| formula | system | functional | remark | result |
|---|---|---|---|---|
| amorphous In-Ga-Zn-O (In:Ga:Zn = 2:1:1) | O atom (bonded to 1 In, 1 Ga and 1 Zn; 4.00 Å from the defect) at an O vacancy with one H 2.6 Å away (charge -1; as H on metal; the missing O was bonded to 2 In and 2 Zn; the metals nearest to the vacant site are Zn at 1.6 Å, In at 1.9 Å, In at 2.1 Å, Zn at 2.5 Å and Zn at 3.5 Å) | HSE06 on r2SCAN geometries | such values missed their lab check; a learned potential made the glass; metals trap two of the electrons, and in HSE06 such forms are almost never as stable as charge +1 | ¹⁷O QCC (C_Q) 4.47 MHz |
| amorphous In-Ga-Zn oxide (In:Ga:Zn = 3:2:1) | O atom (bonded to 2 In and 1 Ga at 1.82 to 2.17 Å), defect-free, quenched sample 4 | r2SCAN meta-GGA | such values missed their lab check; a learned potential made the glass | ¹⁷O QCC (C_Q) 3.27 MHz; asymmetry parameter η of the electric field gradient tensor 0.81 |
| Ga-Zn-O in the amorphous phase (Ga:Zn at. ratio 5:1) | O atom (bonded to 2 Ga and 1 Zn; 3.65 Å from the defect) at an O vacancy (charge +2; the missing O was bonded to 2 Ga and 2 Zn; nearest metals Ga at 2.2 Å, Ga at 2.4 Å, Zn at 2.5 Å, Zn at 2.8 Å and Ga at 3.4 Å) | r2SCAN meta-GGA | such values missed their lab check; a learned potential made the glass | ¹⁷O QCC (C_Q) 5.39 MHz; asymmetry parameter η of the electric field gradient tensor 0.73 |
| amorphous In-Ga-Zn-O (In:Ga:Zn = 2:1:3) | O atom (bonded to 1 In, 1 Ga and 1 Zn; to 2 In, 1 Ga and 1 Zn without the defect; 2.65 Å from the defect) at an O vacancy holding two H (charge +2; as one H on metal and a hydroxyl; the missing O was bonded to 4 In; nearest metals In at 2.2 Å, In at 2.2 Å, In at 2.5 Å, Zn at 3.0 Å and In at 3.1 Å) | r2SCAN meta-GGA | such values missed their lab check; a learned potential made the glass; includes a lasting rearrangement of the glass | ¹⁷O QCC (C_Q) 4.58 MHz; asymmetry parameter η of the electric field gradient tensor 0.30 |
| Ga-Zn-O in the amorphous phase (Ga:Zn at. ratio 1:5) | O atom (bonded to 1 Ga and 3 Zn at 1.91 to 2.08 Å), sample 6, generated by quenching, no defect introduced | r2SCAN meta-GGA | such values missed their lab check; a learned potential made the glass | ¹⁷O QCC (C_Q) -3.34 MHz; asymmetry parameter η of the electric field gradient tensor 0.86 |
| Ga-Zn-O in the amorphous phase (Ga:Zn at. ratio 2:1) | O atom (bonded to 2 Ga and 1 Zn; 3.43 Å from the defect) at an O vacancy with two H 3.4 and 5.8 Å away (charge +2; as one H on metal and a hydroxyl; the missing O was bonded to 2 Ga and 1 Zn; the metals nearest to the vacant site are Ga at 1.7 Å, Ga at 2.0 Å, Zn at 2.2 Å, Ga at 3.3 Å and Zn at 3.4 Å) | LAK on r2SCAN geometries | such values missed their lab check; a learned potential made the glass; includes a lasting rearrangement of the glass | ¹⁷O QCC (C_Q) 5.23 MHz |
| amorphous In-Ga-Zn-O (In:Ga:Zn = 10:1:1) | O atom (bonded to 3 In and 1 Zn; 3.83 Å from the defect) at interstitial H (charge +1; as a hydroxyl; nearest metals In at 2.6 Å, Ga at 2.7 Å, In at 2.7 Å, In at 3.3 Å and In at 3.4 Å) | HSE06 on r2SCAN geometries | such values missed their lab check; a learned potential made the glass; includes a lasting rearrangement of the glass | ¹⁷O QCC (C_Q) 2.45 MHz |
| In-Ga-O in the amorphous phase (In:Ga at. ratio 1:1) | O atom (bonded to 2 In and 1 Ga at 1.83 to 2.14 Å), sample 6, generated by quenching, no defect introduced | HSE06 on r2SCAN geometries | such values missed their lab check; a learned potential made the glass | ¹⁷O QCC (C_Q) 4.54 MHz |
| amorphous In-Ga-Zn-O (In:Ga:Zn = 3:1:2) | O atom (bonded to 3 In and 1 Zn; 3.66 Å from the defect) at interstitial H (charge +1; as a hydroxyl; nearest metals In at 2.5 Å, Ga at 2.5 Å, In at 2.6 Å, In at 2.7 Å and Zn at 2.8 Å) | LAK on r2SCAN geometries | such values missed their lab check; a learned potential made the glass; the sign means little, as η is near 1 | ¹⁷O QCC (C_Q) -1.92 MHz |
| amorphous In-Ga-Zn-O (In:Ga:Zn = 1:4:1) | O atom (bonded to 1 In, 1 Ga and 1 Zn; to 1 In and 2 Ga without the defect; 3.16 Å from the defect) at interstitial H (charge -1; as a hydroxyl; nearest metals In at 2.4 Å, Ga at 2.5 Å, Ga at 2.7 Å, In at 2.8 Å and In at 2.8 Å) | HSE06 on r2SCAN geometries | such values missed their lab check; a learned potential made the glass; metals trap two of the electrons, and in HSE06 such forms are almost never as stable as charge +1; includes a lasting rearrangement of the glass | ¹⁷O QCC (C_Q) 5.84 MHz |
| amorphous In-Ga-Zn oxide (In:Ga:Zn = 1:1:4) | O atom (bonded to 1 In, 1 Ga and 2 Zn; 3.69 Å from the defect) at an O vacancy holding two H (charge 0; as two H on metals; the missing O was bonded to 2 In and 2 Zn; nearest metals In at 2.0 Å, Zn at 2.1 Å, Zn at 2.2 Å, In at 2.9 Å and Ga at 3.1 Å) | LAK on r2SCAN geometries | such values missed their lab check; a learned potential made the glass | ¹⁷O QCC (C_Q) 2.87 MHz |
| Ga-Zn-O in the amorphous phase (Ga:Zn at. ratio 1:1) | O atom (bonded to 2 Ga and 1 Zn; 2.71 Å from the defect) at an O vacancy holding one H (charge +1; as H on metal; the missing O was bonded to 2 Ga and 1 Zn; nearest metals Ga at 1.5 Å, Ga at 2.1 Å, Zn at 2.3 Å, Ga at 3.3 Å and Ga at 3.4 Å) | LAK on r2SCAN geometries | such values missed their lab check; a learned potential made the glass | ¹⁷O QCC (C_Q) 4.13 MHz |
| In-Zn-O in the amorphous phase (In:Zn at. ratio 5:1) | O atom (bonded to 2 In and 1 Zn at 1.92 to 2.12 Å), sample 5, generated by quenching, no defect introduced | r2SCAN meta-GGA | such values missed their lab check; a learned potential made the glass | ¹⁷O QCC (C_Q) 3.85 MHz; asymmetry parameter η of the electric field gradient tensor 0.65 |
| amorphous InGaZnO4 | O atom (bonded to 3 In; 3.06 Å from the defect) at interstitial H (charge -1; as H on metal; nearest metals In at 1.8 Å, In at 2.2 Å, Zn at 2.4 Å, Ga at 3.1 Å and Ga at 3.3 Å) | LAK on r2SCAN geometries | such values missed their lab check; a learned potential made the glass; usually not the lowest form at this charge; includes a lasting rearrangement of the glass | ¹⁷O QCC (C_Q) 4.33 MHz |
| In-Ga-O in the amorphous phase (In:Ga at. ratio 2:1) | O atom (bonded to 3 In; to 3 In and 1 Ga without the defect; 2.35 Å from the defect) at an O vacancy (charge +2; the missing O was bonded to 2 In and 1 Ga; nearest metals Ga at 2.0 Å, In at 2.2 Å, In at 2.6 Å, In at 3.0 Å and Ga at 3.4 Å) | HSE06 on r2SCAN geometries | such values missed their lab check; a learned potential made the glass | ¹⁷O QCC (C_Q) 2.74 MHz |
| amorphous In-Ga-Zn-O (In:Ga:Zn = 3:1:1) | O atom (bonded to 2 In and 1 Zn; 2.44 Å from the defect) at interstitial H (charge -1; as a hydroxyl; nearest metals In at 2.4 Å, In at 2.7 Å, In at 2.7 Å, In at 3.0 Å and Ga at 3.2 Å) | r2SCAN meta-GGA | such values missed their lab check; a learned potential made the glass; the structure isn't a minimum in HSE06; it may ionize in a larger cell; metals trap two of the electrons, and in HSE06 such forms are almost never as stable as charge +1; the sign means little, as η is near 1 | ¹⁷O QCC (C_Q) -5.07 MHz; asymmetry parameter η of the electric field gradient tensor 0.92 |